DFT results

an As vacancy near the interface of pseudomorphic In0.5Al0.5As on In0.5Ga0.5As(001), 0.7 Å into the In0.5Ga0.5As from interface 1, at a site bonded to 1 Al + 1 Ga + 2 In
functional: HSE06 hybrid DFT
remark: one site in one model
total spin magnetization in charge state +1: 0.00 Bohr magnetons
d_min(In–In) across the vacancy, q = +1: 3.06 Å

interstitial H atom near the interface of Al2O3 with Al0.25Ga0.75N(0001), 5.0 Å into the Al0.25Ga0.75N from interface 2, the N face, (000-1), of Al0.25Ga0.75N against Al2O3, bonded to 1 N at charge +1, bonded to 2 Al + 1 Ga at charge -1
functional: HSE06 hybrid DFT
remark: one site in one model
total spin magnetization in charge state 0: 1 Bohr magnetons
IAO charge of the H atom, charge state 0: 0.04 e
Hirshfeld spin population of the most spin-polarized atom, H, charge state 0: 0.34 Bohr magnetons

Ga on Al's site near the interface of amorphous Al2O3 on amorphous InGa3Zn2O8, 2.0 Å into the amorphous Al2O3 from interface 2, at a site bonded to 4 O
functional: HSE06 hybrid DFT
remark: one site in one model
total spin magnetization in charge state +1: 1 Bohr magnetons
d(Ga–O), shortest bond of the Ga atom, q = +1: 1.812 Å
IAO charge of the Ga atom, charge state +1: 1.17 e
Hirshfeld spin population of the most spin-polarized atom, O, charge state +1: 0.67 Bohr magnetons

O vacancy with added NH near the a-HfO2/a-Al2O3 interface, a-Al2O3 side of interface 1, d = 0.1 Å
functional: HSE06 hybrid DFT
remark: one site in one model
total spin magnetization in charge state -1: 1 Bohr magnetons
Hirshfeld spin population of the most spin-polarized atom, Al, charge state -1: 0.23 Bohr magnetons

V_Si near the SiO2/Si0.75Ge0.25(110) interface (Si0.75Ge0.25 pseudomorphic to Si), 4.7 Å into Si0.75Ge0.25 from interface 1, local environment 1 Ge + 3 Si
functional: HSE06 hybrid DFT
remark: one site in one model
total spin magnetization in charge state -2: 0.00 Bohr magnetons
d_min(Si–Si) across the vacancy, q = -2: 2.74 Å

an O vacancy near the interface of HfSiO4 on Si(001), 0.8 Å into the amorphous HfSiO4 from interface 1, the upper (001) face of Si against HfSiO4, at a site bonded to 2 Si
functional: HSE06 hybrid DFT
remark: one site in one model
total spin magnetization in charge state 0: 0.00 Bohr magnetons
d_min(Si–Si) across the vacancy, q = 0: 2.48 Å

Sn on Ga's site with added H near the interface of amorphous SiO2 on β-Ga2O3(-201), 2.6 Å into the β-Ga2O3 from interface 1
functional: HSE06 hybrid DFT
remark: one site in one model
total spin magnetization in charge state 0: 0.00 Bohr magnetons

Ge on Ga's site with added H near the interface of Si3N4 on the polar faces of GaN, depth 3.2 Å in the GaN, Ga-polar (0001) face against Si3N4, interface 1
functional: HSE06 hybrid DFT
remark: one site in one model; the passivant doesn't stay bonded at the defect
total spin magnetization in charge state +2: 0.00 Bohr magnetons

interstitial O near the interface of Al2O3 on Ga-terminated GaAs(001), 6.2 Å into the amorphous Al2O3 from interface 1, the upper cation-terminated (001) face of GaAs against Al2O3, bonded to 1 Al + 1 O at charge 0, bonded to 3 Al at charge -2
functional: HSE06 hybrid DFT
remark: one site in one model; the defect moves or rebonds away from this site; its depth differs with its charge
total spin magnetization in charge state -2: 0.00 Bohr magnetons
d(O–Al), shortest bond of the O atom, q = -2: 1.710 Å
IAO charge of the O atom, charge state -2: -0.89 e

single oxygen vacancy near the interface between (100)-oriented orthorhombic Hf0.5Zr0.5O2 and the amorphous Al2O3 beneath it, 3.3 Å into orthorhombic Hf0.5Zr0.5O2 from interface 1, site bonded to 1 Hf + 2 Zr
functional: HSE06 hybrid DFT
remark: one site in one model
total spin magnetization in charge state +2: 0.00 Bohr magnetons
smallest Hf-Zr spacing across the vacancy for defect charge +2: 3.89 Å

one HF molecule on free-standing graphene with a trivacancy, dissociated and chemisorbed
functional: rev-vdW-DF2 on r2SCAN+rVV10 geometries
remark: bonds of the sheet break open; one such state, which may not be the lowest
total spin magnetic moment: 1.04 Bohr magnetons

one P guest atom on free-standing monolayer 1H-MoS2 in which one S of the top face is swapped for O, at the saddle point for passage through the sheet
functional: RPBE-D3(0) on r2SCAN+rVV10 geometries
remark: bonds of the sheet break open
total spin magnetic moment: 1 Bohr magnetons

V_O near the a-ZrO2/a-SiO2 interface, z = 0.3 Å into a-SiO2 (z = 0 at interface 2), bonding neighbors: 1 Si, 2 Zr
functional: HSE06 hybrid DFT
remark: one site in one model
total spin magnetization in charge state +2: 0.00 Bohr magnetons
d_min(Zr–Zr) across the vacancy, q = +2: 3.39 Å

one Cl atom on a free-standing h-BN monolayer with a single-hexagon pore (six atoms removed), each of the 6 pore-edge atoms saturated by one H, at the saddle point for passage through the sheet
functional: HSE06-D3(BJ) on r2SCAN+rVV10 geometries
total spin magnetic moment: 1 Bohr magnetons
theoretical HOMO–LUMO gap at the Γ point in a periodic sheet of 72 atoms: 1.92 eV

Ge vacancy (V_Ge) near the interface of a coherent Si0.5Ge0.5 film on Si(001), 7.7 Å into Si0.5Ge0.5 from interface 1, local environment 3 Ge + 1 Si
functional: HSE06 hybrid DFT
remark: one site in one model; the defect moves or rebonds away from this site
total spin magnetization in charge state -2: 0.00 Bohr magnetons
smallest Si-Ge spacing across the vacancy for defect charge -2: 2.44 Å

Ga vacancy near the interface of coherently strained Al0.5Ga0.5N on GaN(0001), 1.0-Å depth in Al0.5Ga0.5N relative to interface 2, where Al0.5Ga0.5N meets the (000-1) N-face of GaN, 4 bonds to N
functional: HSE06 hybrid DFT
remark: one site in one model; the defect moves or rebonds away from this site
total spin magnetization in charge state +2: 1 Bohr magnetons
d_min(N–N) across the vacancy, q = +2: 1.42 Å
Hirshfeld spin population of the most spin-polarized atom, N, charge state +2: 0.59 Bohr magnetons

Ga on As's site near the interface of Al2O3 on cation-terminated In0.5Ga0.5As(001), 0.7 Å into the In0.5Ga0.5As from interface 2, the lower cation-terminated (001) face of In0.5Ga0.5As against Al2O3, at a site bonded to 2 Ga + 2 In
functional: HSE06 hybrid DFT
remark: one site in one model; the defect moves or rebonds away from this site
total spin magnetization in charge state +1: 1 Bohr magnetons
d(Ga–O), shortest bond of the Ga atom, q = +1: 1.897 Å
IAO charge of the Ga atom, charge state +1: 0.56 e
Hirshfeld spin population of the most spin-polarized atom, Ga, charge state +1: 0.25 Bohr magnetons

V_N–H pair near the HfO2/GaN(0001) heterointerface, depth 1.5 Å in the GaN, Ga-polar (0001) face against HfO2, interface 1
functional: HSE06 hybrid DFT
remark: one site in one model; the passivant doesn't stay bonded at the defect; its depth differs with its charge
total spin magnetization in charge state +2: 0.00 Bohr magnetons
d(H–O), shortest bond of the H atom, q = +2: 1.002 Å
IAO charge of the H atom, charge state +2: 0.38 e

Zn_i near the amorphous SiO2/amorphous InGaZnO4 interface, model 2, 3.9 Å into the amorphous SiO2 from interface 2, bonded to 3 O at charge +2, unbonded at charge 0
functional: HSE06 hybrid DFT
remark: one site in one model
total spin magnetization in charge state 0: 0.00 Bohr magnetons
IAO charge of the Zn atom, charge state 0: 0.17 e

regular In atom (as a self-trapping site) near the interface of amorphous HfO2 on amorphous In3GaZn2O8, a-In3GaZn2O8 side, 6.2 Å from interface 2, site with 4 O nearest neighbors
functional: HSE06 hybrid DFT
remark: one site in one model
total spin magnetization in charge state 0: 0.00 Bohr magnetons

an O vacancy near the interface of SiO2 on the polar faces of 4H-SiC (model 3), 0.6 Å into the amorphous SiO2 from interface 2, the C face, (000-1), of 4H-SiC against SiO2, at a site bonded to 1 C + 1 Si
functional: HSE06 hybrid DFT
remark: one site in one model
total spin magnetization in charge state 0: 0.00 Bohr magnetons
smallest C-Si spacing across the vacancy for defect charge 0: 1.91 Å

oxygen vacancy with added fluorine near the interface between GeO2 and (001) germanium, a-GeO2 side of interface 1, d = 0.4 Å
functional: HSE06 hybrid DFT
remark: one site in one model
total spin magnetization in charge state +1: 0.00 Bohr magnetons
d(F–Ge), shortest bond of the F atom, q = +1: 1.770 Å
IAO charge of the F atom, charge state +1: -0.54 e

Si dangling bond with N, N, O back bonds plus an extra OH, near the interface of Si2N2O and Si(001), a-Si2N2O side of interface 2, d = 3.4 Å
functional: HSE06 hybrid DFT
remark: one site in one model; the passivant also bonds to other atoms
total spin magnetization in charge state 0: 0.00 Bohr magnetons

O interstitial near the Al2O3/4H-SiC(0001) interface, 0.4 Å into the amorphous Al2O3 from interface 2, the C face, (000-1), of 4H-SiC against Al2O3, bonded to 1 C + 2 Si at charge +2, bonded to 1 Al + 1 C at charge -2
functional: HSE06 hybrid DFT
remark: one site in one model; involves a charge that breaks a bond of the interface's own
total spin magnetization in charge state -1: 1 Bohr magnetons
d(O–C), shortest bond of the O atom, q = -1: 1.399 Å
IAO charge of the O atom, charge state -1: -0.61 e
Hirshfeld spin population of the most spin-polarized atom, C, charge state -1: 0.14 Bohr magnetons

one F atom on free-standing graphene with a divacancy whose 4 rim atoms are replaced by N, at the transition state for passing through
functional: rev-vdW-DF2 on r2SCAN+rVV10 geometries
total spin magnetic moment: 0.82 Bohr magnetons

arsenic vacancy near the HfO2/GaAs(110) interface, site 5.0 Å inside GaAs from interface 1, where the upper (110) face of GaAs meets HfO2, with 4 Ga nearest neighbours
functional: HSE06 hybrid DFT
remark: one site in one model; the defect moves or rebonds away from this site
total spin magnetization in charge state -3: 0.00 Bohr magnetons
d_min(Ga–Ga) across the vacancy, q = -3: 2.41 Å

an O vacancy with added NH near the interface of amorphous HfO2 on amorphous SiO2, 1.2 Å into the amorphous HfO2 from interface 1
functional: HSE06 hybrid DFT
remark: one site in one model; the passivant doesn't stay bonded at the defect; the defect moves or rebonds away from this site
total spin magnetization in charge state +4: 2 Bohr magnetons
Hirshfeld spin population of the most spin-polarized atom, O, charge state +4: 0.85 Bohr magnetons

Ga vacancy near the interface of coherently strained In0.5Ga0.5As on InP(001), 5.2 Å inside the In0.5Ga0.5As layer from interface no. 1, 4-fold As coordination
functional: HSE06 hybrid DFT
remark: one site in one model; the defect moves or rebonds away from this site
total spin magnetization in charge state 0: 1 Bohr magnetons
d_min(As–As) across the vacancy, q = 0: 2.49 Å
Hirshfeld spin population of the most spin-polarized atom, Ga, charge state 0: 0.33 Bohr magnetons

C replacing O, plus added H, near the interface of an amorphous Al2O3 layer on amorphous InGaZn4O7, a-Al2O3 side of interface 1, d = 0.3 Å
functional: HSE06 hybrid DFT
remark: one site in one model; the passivant doesn't stay bonded at the defect
total spin magnetization in charge state +6: 1 Bohr magnetons
Hirshfeld spin population of the most spin-polarized atom, C, charge state +6: 0.54 Bohr magnetons

Zn on Al's site near the interface of amorphous Al2O3 on amorphous In3GaZn2O8, 1.3 Å into the amorphous Al2O3 from interface 1, at a site bonded to 4 O
functional: HSE06 hybrid DFT
remark: one site in one model
total spin magnetization in charge state -1: 0.00 Bohr magnetons
d(Zn–O), shortest bond of the Zn atom, q = -1: 1.908 Å
IAO charge of the Zn atom, charge state -1: 1.54 e

an S vacancy with added F near the interface of amorphous Al2O3 on monolayer MoS2, 1.5 Å into the monolayer MoS2 from interface 1
functional: HSE06+D3(BJ)
remark: one site in one model
total spin magnetization in charge state -1: 0.00 Bohr magnetons
d(F–Mo), shortest bond of the F atom, q = -1: 2.126 Å
IAO charge of the F atom, charge state -1: -0.53 e

an extra Sn atom in silicon-rich hydrogenated amorphous silicon nitride (SiN:H) with 13% H, charge 0, mean over cells
functional: r2SCAN meta-GGA
remark: the glass is a bond-switching model
net spin moment at the migration saddle point: 0.0 Bohr magnetons
d_min(Sn–X), X = any atom, migration saddle point: 2.22 Å
strain energy of the amorphous host at the migration saddle point: 6.28 eV